Calculated properties

We ran r2SCAN on GaGd3O6 (Cmc21, No. 36) and found that its ratio of bulk modulus to shear modulus is 2.33, its longitudinal speed of sound is 5.46 km s⁻¹, its transverse elastic wave velocity vt is 2.85 km s⁻¹, its Debye velocity is 3.19 km s⁻¹, its θD is 396 K and its lower limit of lattice thermal conductivity is 1.1 W m-1 K-1.

We ran r²SCAN+rVV10 on C16H10ClN3O2Zn (P21/m, No. 11) and found that its ratio of bulk modulus to shear modulus is 2.49, its longitudinal speed of sound is 4.53 km s⁻¹, its transverse elastic wave velocity vt is 2.32 km s⁻¹, its Debye velocity is 2.59 km s⁻¹, its θD is 359 K and its lower limit of lattice thermal conductivity is 1.1 W m-1 K-1.